Computed values

At the PBEsol on HSE06 geometries level, the Ge–vacancy complex (Ge_Ga–v_Ga) in wurtzite GaN (charge +1, spin 3/2, about C1 symmetry, nucleus: N with 3 Ga at 1.92 to 1.94 Å, 3.6 Å from the atom with the most spin, mean of 2 alike) (remark: the ground state is unsure) shows an isotropic hyperfine parameter A_iso of ¹⁴N of 8.17 MHz, a dipolar hyperfine coupling T of ¹⁴N (A∥ = A_iso + 2T) of 10.2 MHz, a C_Q(¹⁴N) of 2.75 MHz and a Voronoi spin population of the atom of 0.690 electrons.

At the DD-RSH-CAM level, C substituting for O (C_O) in rutile GeO2 (remark: the host's gap may be too wide) shows an E(0/-) - E_VBM of 3.17 eV and an E_CBM - E(0/-) of 2.07 eV.

According to scalar-relativistic CCSD(T), an isolated pair of neutral Li and C atoms (lowest electronic state found, classical scattering by the repulsive part of the potential, by centre-of-mass energy) (remark: not checked against measurements) has a diffusion cross section at 100 eV of 0.749 Å², a diffusion cross section at 300 eV of 0.323 Å², a diffusion cross section at 1000 eV of 0.101 Å² and a diffusion cross section at 3000 eV of 0.0260 Å².

According to DD-PBE0, an interstitial O2 molecule in a-InGaZnO of composition In:Ga:Zn = 2:3:1 (at the edge of a void, where it stays an S = 1 O2 molecule at net charge 0, neither O attached to a metal atom) (remark: a learned potential made the glass; not checked against measurements, and a related check on crystals missed; one site in one model) has an effective correlation energy U of -0.05 eV.

At the ωB97M-V//ωB97X-D3(BJ) level, gaseous Ir(cod)⁺ (cation of: (1,5-cyclooctadiene)iridium) shows a lowest-energy spin multiplicity of 1.

At the DD-RSH-CAM level, Pb substituting for Zn (Pb_Zn) in ordered inverse spinel Zn2SnO4 (P4122) (Wyckoff position 4c, coordinated by 4 O at an average distance of 1.99 Å) shows a zero-phonon transition energy for hole capture by the q = +1 defect of 2.67 eV, a Franck–Condon shift for hole capture at charge +1 of 1.11 eV, a mean phonon energy of the q → q + 1 hole-capture transition with q = +1 of 71 meV, a lower-bound Huang-Rhys factor for capture of a hole by the defect with charge +1 of 15.6, a classical energy barrier for hole capture by multiphonon emission at charge +1 of 0.54 eV and a peak photon energy emitted if hole capture by the +1 charge state is radiative of 1.55 eV.

According to RPBE//rev-vdW-DF2, the dissociation of adsorbed Ni(CO)4 into adsorbed Ni(CO)3 and CO on mixed Al/Ni-terminated NiAl(110) precovered with 12.8 aluminum atoms per nm² (periodic surface cell of 0.94 square nanometres) (remark: the saddle has no imaginary mode on a rigid slab; the surface itself rearranges) has a TS energy vs. gas-phase reactant of 1.67 eV.

According to one-shot HSE06 on r²SCAN+rVV10 orbitals and geometries, a freestanding (111)-oriented film of cubic HfO2 (P-43m, 5 cation layers thick) (HF coverage of 1 per 44 Å² on each side) (remark: not checked against measurements; the film left that phase as it relaxed, and what it became depends on the search) has a surface excess energy per unit area relative to the parent crystal and gaseous HF at 0 K, averaged over both sides of 0.260 J/m^2 and an E_form from bulk monoclinic P21/c and free molecular HF at 0 K of 256.7 meV per cation.

At the transition-state theory on optB88-vdW//r²SCAN+rVV10 level, the reaction O-[C3H9Si]* + AlEt3 → O-AlEt2* + [C3H9Si]Et (AlEt3 = triethylaluminium) at a full inhibitor layer of (dimethylamino)trimethylsilane (bound by SiMe3(NMe2) + H* → SiC3H9* + C2H7N; 2.8 per nm²), less one molecule per cell, on a-SiO2 with a surface OH coverage of 4.1 per nm² (1.45 nm² supercell, gas pressure 10 Pa) (remark: not checked against measurements; one patch of a glass that a learned potential made; the slab has a lower form; with estimated vibrations) shows a log10(k/s⁻¹) from the adsorbed state at 250 °C of -10.7.

According to HSE06 on r²SCAN geometries, a Zn atom (bonded to 3 O; to 4 O without the defect; 1.82 Å from the defect) at an O vacancy (charge 0; the missing O was bonded to 2 Ga and 2 Zn; nearest metals Ga at 1.2 Å, Zn at 1.8 Å, Zn at 1.9 Å, Ga at 2.6 Å and Ga at 2.9 Å) in low-density non-crystalline InGaZnO4 (mass density 5.53 g/cm³) (remark: such values missed their lab check; a learned potential made the glass) has a C_Q(⁶⁷Zn) of 15.8 MHz.

According to LAK on r²SCAN geometries, SnO2 (P42/mnm) heavily doped with H to 1.1×10²¹ cm⁻³ (2.08% substitution of O) (non-SOC calculation, ordered array of neutral impurities, host at its undoped r2SCAN lattice constants) (remark: not checked against measurements) has a computed host bandgap before doping of 2.197 eV.

According to RPBE//rev-vdW-DF2, the reaction MoOCl3* → MoCl3* + O* on Si-terminated tetragonal MoSi2(112) (remark: this method puts whole depositions too far uphill) has a reaction energy for separately adsorbed reactants and products of -1.28 eV.